A C atom (in C6H10; bonded to 2 C, and to Si of the surface) of reacted 3-hexyne (inserted into a surface Si-O bond) on dried a-SiO2 slab with a free OH coverage of 1.4 nm⁻² and strained Si exposed at the surface (0.69 nm⁻² coverage) was studied in r2SCAN+rVV10 (remark: one small patch, and a learned potential made the glass; the surface is metastable, as it has a lower form; other products may be lower), where its shortest C–C bond length equals 1.34 Å, its maximum bond distance r_max(C–C) equals 1.51 Å, its carbon–silicon bond distance to the surface equals 1.82 Å and its vertical offset Δz from the highest non-H atom of the pre-adsorption surface equals 0.0 Å.